First-principles data

compound & symmetry & theory & remark & result & lab value \\
\hline
YMn₂B₂C & I4/mmm & r2SCAN & - & largest atomic magnetic moment 3.01 μ_B; volume magnetization μ$_{0M}$ 0.00 T; magnitude of the spin polarisation of the Fermi-level density of states 0.00 %; ferromagnetic stabilization energy relative to the lowest competing magnetic order -64 meV per magnetic atom & - \\
CoNi2N & Cmmm & r2SCAN & - & largest atomic magnetic moment 2.13 μ_B; volume magnetization μ$_{0M}$ 0.00 T; magnitude of the spin polarisation of the Fermi-level density of states 0.00 %; ferromagnetic stabilization energy relative to the lowest competing magnetic order -9 meV per magnetic atom & - \\
Y2ThPt & Pnma & r2SCAN & the magnetic order is undecided & largest atomic magnetic moment 0.08 μ_B; volume magnetization μ$_{0M}$ 0.07 T; magnitude of the spin polarisation of the Fermi-level density of states 12 %; ferromagnetic stabilization energy relative to the lowest competing magnetic order 2.1 meV per magnetic atom & - \\
trigonal NiAl$_2$GeO$_6$ & P$\bar{3}$m1 & r2SCAN+U & - & largest atomic magnetic moment 1.69 μ_B; volume magnetization μ$_{0M}$ 0.00 T; ferromagnetic stabilization energy relative to the lowest competing magnetic order -3 meV per magnetic atom & - \\
rhombohedral NiSc$_2$HfO$_6$ & R3 & r2SCAN+U & the magnetic order is undecided & largest atomic magnetic moment 1.71 μ_B; volume magnetization μ$_{0M}$ 0.20 T; ferromagnetic stabilization energy relative to the lowest competing magnetic order -0.1 meV per magnetic atom & - \\
orthorhombic Fe$_8$AuB$_8$ & Pmmn & r2SCAN & the magnetic order is undecided & largest atomic magnetic moment 2.06 μ_B; volume magnetization μ$_{0M}$ 1.23 T; magnitude of the spin polarisation of the Fermi-level density of states 47 %; ferromagnetic stabilization energy relative to the lowest competing magnetic order 0.0 meV per magnetic atom & - \\
orthorhombic NdMo$_2$Fe$_{10}$ & Immm & r2SCAN & 4f moments left out & largest atomic magnetic moment 2.96 μ_B; volume magnetization μ$_{0M}$ 1.50 T; magnitude of the spin polarisation of the Fermi-level density of states 28 %; ferromagnetic stabilization energy relative to the lowest competing magnetic order 110 meV per magnetic atom & NdMo2Fe10 (ThMn12 type, I4/mmm): saturation moment per atom = 0.969 μB (293 K) \\
orthorhombic Sc$_3$Si$_2$S & Pmma & r2SCAN & the magnetic order is undecided & largest atomic magnetic moment 0.18 μ_B; volume magnetization μ$_{0M}$ 0.04 T; magnitude of the spin polarisation of the Fermi-level density of states 15 %; ferromagnetic stabilization energy relative to the lowest competing magnetic order 0.0 meV per magnetic atom & - \\